Calculated properties

Within PBEsol, Bi2GaAlO6 (space group P-6m2) is found to have a directionally averaged hole effective mass (harmonic mean) of 1.234 m0. MnWC2 (space group Amm2) was studied in PW91, where its computed band gap equals 0.00 eV. O3SnZn (space group R32, #155) was studied in PBEsol, where its me* equals 0.18 m0. GaGe5LuMn6 (space group P6mm, #183) was studied in PBE, where its total magnetic moment per atom equals 0.87 μB per atom. Within r2SCAN, CsKClI (space group R3m) (+3.38% shear strain between [1-100] and [0001]) is found to have an energy relative to the unstrained structure of 1.696 meV atom⁻¹ and a shear stress component of 0.375 GPa. A 2D form of S5Se3Zr4 was studied in HSE06, where its computed band gap equals 1.41 eV. Within vdW-DF, MnTe (space group P63/mmc) (at 1 GPa) is found to have a total magnetic moment per atom of 0.00 μB per atom. Within MACE-MPA-0 (machine-learned potential), AsGaInN (space group R3m, #160) (-3% biaxial strain in the (0001) plane) is found to have a volume per atom of 18.7 Å³ per atom. AuBiCuSb (space group P3m1, #156) was studied in PBEsol, where its mass per unit volume equals 11.21 g/cc, its ⟨dNN⟩ equals 2.693 Å, its a equals 4.380 Å, its lattice parameter c equals 5.271 Å and its average distance from the Sb site to its 6 nearest neighbors equals 2.841 Å. Within PBE, a sheet of TaMoSe4 is found to have a work function Φ of 5.42 eV. Within PBEsol, Cs3AgO (space group P63/mmc) (-1% biaxial strain in the (10-10) plane) is found to have a volume per atom of 37.9 Å³ per atom. B2C3Hf2Ti3 (space group Cm, #8) was studied in PET-OMat-S (machine-learned potential) (remark: without LO-TO splitting), where its highest optical phonon frequency at Γ equals 653 1/cm.